DFT results

amorphous mixed oxide of indium, gallium and zinc in the atomic proportions 1:1:4, O atom (of those within 4 Å) whose 1s level changes most at an O vacancy holding one H (charge -1; with two electrons trapped on metals) | r2SCAN ΔSCF (remark: not checked against measurements; a learned potential made the glass; most sites may ionize in a larger cell; some sites include a lasting rearrangement of the glass; most sites are probably less stable than at charge +1) | scatter (1σ) of the core-level O 1s binding-energy shift (over 22 sites) 0.54 eV